{"formula": "HfTi3O8", "sg": "Immm", "xc": "r2SCAN+D3(BJ)", "enthalpy of mixing ΔH_mix from the P42/mnm end members TiO2 and HfO2 [meV per atom]": 20.24}